First-principles data

compound & case & method & remark & result \\
\hline
MoO(NH$_{2}$)(OH)* → MoO$_{2}$(NH$_{2}$)* + H* on the Mo/N-terminated β-Mo$_{2}$N(001) surface & - & rev-vdW-DF2 & this method puts whole depositions too far uphill & reaction energy at infinite separation of the adsorbed species -0.62 eV \\
AsF$_{2}$ + H⁺ dissociation channel of isolated AsHF$_{2}$⁺ & - & ωB97M-V//ωB97X-D3(BJ) & not checked against measurements & dissociation energy D_0 5.37 eV \\
AlN(10$\bar{1}$0) surface with each top-layer Al capped by one NH$_{2}$ and each top-layer N by one H & band of the wag of NH2 bonded to Al (one mode per cell) at the reacting site after the step N-H* + Hf(NMe2)4 → N-Hf(NMe2)3* + HNMe2, 0.9 nm² per periodic cell & r²SCAN+rVV10 & noisy force constants; the product may have lower forms; less sure, as it couples to atoms that were held & harm. freq. 646 cm⁻¹; harmonic wavenumber after deuteration (H → D) 478 cm⁻¹ \\
Si & pair made of the Ni interstitial and an Al substitutional, charge 0, spin 1/2, about Cs symmetry, nucleus: Ni with 5 Si at 2.31 to 2.38 Å and 1 Al at 2.36 Å, part of the defect and with the most spin & HSE06 hybrid DFT & - & spin density integrated over the atom's Voronoi cell 0.466 electrons; spin-up minus spin-down p occupation in the atom's PAW sphere -0.002 electrons; atomic d spin population ρ$_{d}$ (PAW sphere) 0.497 electrons \\
monoclinic ZrO$_{2}$ & oxygen divacancy, q = -1, S = 1/2, 4-fold and 4-fold coordinated O sites with mean Zr–O distances of 2.21 and 2.21 Å, approximate C$_{i}$ symmetry & DD-PBE0 on HSE06 geometries & - & combined contribution of all oxygen atoms to the net spin magnetisation 0.23 electrons; combined contribution of all zirconium atoms to the net spin magnetisation 0.77 electrons \\
monoclinic Ga$_{2}$O$_{3}$ & C interstitial, M$_{tot}$ = 1 μ_B at q = +3, M$_{tot}$ = 0 μ_B at q = +2, metastable state at q = +2 & r2SCAN meta-GGA & one charge is never the lowest (negative U); one vibration describes it poorly; the host also self-traps holes; from an extrapolated curve; such barriers missed their lab check, and real ones can be far lower & Marcus barrier for hole capture in charge state +2 0.02 eV \\
vapor-phase conversion of SiHCl₃ and AlCl₃ into SiCl₄ and AlHCl₂ by exchange of ligands & - & ωB97X-D3(BJ) & - & bond length r(Si–H) (reactant 1, reacting bond) 1.47 Å; MBO(Si–H) for the reacting bond in the first reactant 0.94; Hirshfeld charge of Si in the first reactant 0.35 e; R_Al–Cl (reacting bond in reactant 2) 2.07 Å; second-reactant Mayer bond order for the Al–Cl bond that undergoes reaction 1.27; net atomic charge of Al in the second reactant from Hirshfeld analysis 0.54 e \\
gaseous In(CH2SiMe3)Cl2 & name: dichloro(trimethylsilylmethyl)indium & ωB97M-V//ωB97X-D3(BJ) & - & C 2p contribution to the orbital from which the electron is removed in vertical ionisation 60 %; Cl 3p contribution to the orbital from which the electron is removed in vertical ionisation 23 %; In 5s contribution to the orbital from which the electron is removed in vertical ionisation 4 %; r$_{rms}$ of the orbital vacated on vertical ionisation 2.4 Å \\